DFT results

Compound & Symmetry & Theory & Mass density [g/cm3] & Total density of states (TDOS) at E_F [per eV per atom] \\
\hline
BiV₁₅ & Pm3̄m, cubic & PBEsol & 7.42 & 1.27 \\